r2SCAN with semicore states run on a-InGaZnO (In:Ga:Zn = 2:2:1), 28 In atoms, pristine structure from quench run 6 (remark: such values missed their lab check, which had only other elements; a learned potential made the glass) finished: ¹¹⁵In C_Q magnitude averaged over all sites = 238 MHz, mean absolute ¹¹⁵In C_Q of the 18 InO5 sites = 232 MHz, mean absolute ¹¹⁵In C_Q of the 9 InO6 sites = 248 MHz
transition-state theory on HSE06-D3(BJ)//r2SCAN+rVV10 run on HfO₂ (amorphous, bare surface), tetrakis(dimethylamido)hafnium adsorbed, 10 Pa gas pressure, 1.19 nm² cell (remark: not checked against measurements; one patch of a glass that a learned potential made; the adsorbed molecule has a nearly broken bond) finished: base-10 logarithm of the equilibrium fractional coverage of the intact adsorbate at 250 °C, without reactions = 0.0
r2SCAN run on a-InGaZnO (In:Ga:Zn = 1:1:4), In atom (neighbours O at 2.07, 2.12, 2.20, 2.25, 2.39 and 2.57 Å; nearest metal Zn at 3.11 Å; 3.91 Å from the defect) at an O vacancy holding two H (charge +1; as two H on metals; the missing O was bonded to 2 In and 2 Zn; nearest metals Zn at 2.0 Å, In at 2.0 Å, Zn at 2.2 Å, In at 2.9 Å and Ga at 3.0 Å) (remark: a learned potential made the glass; the structure isn't a minimum in HSE06; this form is never the stable one in HSE06) finished: spin-up minus spin-down s-electron count in the atomic PAW sphere = -0.001 electrons, p-orbital spin population in the atom's PAW sphere = -0.001 electrons, d-projected spin population within the atomic PAW sphere = 0.001 electrons
r2SCAN+rVV10 run on GeH4 adsorbed on bare TiN(100), coverage 0.86 per nm², intact (remark: this method missed its lab check; the program warned about an electronic state) finished: adsorption energy (negative if bound) = -0.45 eV
PBEsol at r2SCAN's lattice run on HfZrO4 (space group Pc), La on Hf's site next to interstitial H, polar orthorhombic phase, Hf and Zr in alternate (001) planes, charge 0, C1 symmetry, local vibrational mode: the highest of 2, mainly a stretch of O-H finished: harmonic vibrational wavenumber = 3353 1/cm
RPBE//rev-vdW-DF2 run on CH2NH adsorbed on Si-terminated hexagonal MoSi2(10-11) (remark: the same calculation in rev-vdW-DF2 missed its lab check) finished: adsorption energy E_ads (negative = bound) = -1.33 eV, formation energy E_f with respect to gaseous CH₄, NH₃ and H₂ = 1.13 eV
r2SCAN run on low-density a-InGaZnO₄ model with ρ = 5.24 g·cm⁻³, Zn atom (bonded to 4 O; 3.70 Å from the defect) at interstitial H (charge -1; as a hydroxyl; nearest metals In at 2.6 Å, Zn at 2.6 Å, Ga at 3.0 Å, Ga at 3.0 Å and Ga at 3.1 Å) (remark: such values missed their lab check; a learned potential made the glass; metals trap two of the electrons, and in HSE06 such forms are almost never as stable as charge +1) finished: ⁶⁷Zn quadrupole coupling C_Q (eQV_zz/h) = 25.3 MHz, quadrupolar asymmetry parameter ηQ = 0.30
transition-state theory on r2SCAN+rVV10 run on clean Ru(0001) surface, reaction CoCp(CO)2 → C7H4CoO2* + H* (by C-H scission; CoCp(CO)2 = dicarbonyl(cyclopentadienyl)cobalt), 10 Pa gas pressure, 1.01 nm² cell (remark: this method missed its lab check on sticking probabilities; a lower path may exist; with estimated vibrations) finished: log10 of the prefactor of the reaction from the adsorbed state in s⁻¹ at 250 °C = 13.9, log10 of the surface reaction rate constant relative to the adsorbed state, k in s⁻¹, T = 250 °C = 7.8